- BeGeP$_{2}$ (space group Pmc2$_{1}$, #26): HSE06 with spin-orbit coupling where it matters, at 300 K density-of-states mass of the holes in HSE06 0.47 mₑ
- InBO$_{2}$ (space group R3c, #161), carriers: holes: HSE06 with spin-orbit coupling where it matters, at 300 K density-of-states mass of the holes in HSE06 0.70 mₑ
- Tl2MgF4 (space group I4/mmm): HSE06 with spin-orbit coupling where it matters, at 300 K density-of-states mass of the holes in HSE06 6.29 mₑ
- alpha-magnesium arsenide: HSE06 with spin-orbit coupling where it matters, at 300 K density-of-states mass of the holes in HSE06 1.70 mₑ
- Cs5Ag2PO4 (space group P-42m), carriers: holes: HSE06 with spin-orbit coupling where it matters, at 300 K density-of-states mass of the holes in HSE06 0.76 mₑ
- orthorhombic Sb2Se3 (space group Pnma): HSE06 with spin-orbit coupling where it matters, at 300 K density-of-states mass of the holes in HSE06 2.56 mₑ, density-of-states mass of the electrons in HSE06 0.97 mₑ
- Sr6PbFe4O10Cl6 (space group P4/mmm), carriers: holes: HSE06 with spin-orbit coupling where it matters, at 300 K (remark: without spin-orbit coupling) density-of-states mass of the holes in HSE06 0.59 mₑ
- SnTe (space group R3m): HSE06 with spin-orbit coupling where it matters, at 300 K density-of-states mass of the holes in HSE06 0.18 mₑ
- rhombohedral GeSe (space group R3m): HSE06 with spin-orbit coupling where it matters, at 300 K density-of-states mass of the holes in HSE06 1.42 mₑ
- KTlF$_{2}$ (space group P4/nmm, #129): HSE06 with spin-orbit coupling where it matters, at 300 K density-of-states mass of the holes in HSE06 3.94 mₑ
- Tl$_{2}$SrF$_{4}$ (space group I4/mmm, #139): HSE06 with spin-orbit coupling where it matters, at 300 K density-of-states mass of the holes in HSE06 5.20 mₑ
- Be$_{2}$(NH$_{3}$)B$_{4}$N$_{4}$F$_{4}$ (space group R3, #146): HSE06 with spin-orbit coupling where it matters, at 300 K density-of-states mass of the holes in HSE06 3.53 mₑ
- SrPbSe2 (space group R-3m): hybrid DFT (HSE06) density-of-states mass of the holes in HSE06 0.33 mₑ, density-of-states mass of the electrons in HSE06 0.27 mₑ, complexity factor of the holes in HSE06 0.9, hole mass in HSE06, in the lightest direction 0.35 mₑ, hole mass in HSE06, in the heaviest direction 0.40 mₑ, least vertical distance from the holes' band to the next, near its edge, in HSE06 0.73 eV
- CaGa$_{2}$N$_{2}$ (space group P6$_{3}$/mmc, #194): HSE06 with spin-orbit coupling where it matters, at 300 K density-of-states mass of the holes in HSE06 0.72 mₑ
- Zr$_{2}$Se$_{3}$S$_{3}$ (space group Pm, #6): HSE06 with spin-orbit coupling where it matters, at 300 K density-of-states mass of the holes in HSE06 0.91 mₑ
- K$_{14}$Mg$_{13}$ZnH$_{16}$F$_{26}$ (space group P$\bar{4}$2m, #111), carriers: holes: HSE06 with spin-orbit coupling where it matters, at 300 K density-of-states mass of the holes in HSE06 0.88 mₑ
- ZrTeSe$_{2}$ (space group Pm, #6): HSE06 with spin-orbit coupling where it matters, at 300 K density-of-states mass of the holes in HSE06 1.33 mₑ, density-of-states mass of the electrons in HSE06 0.72 mₑ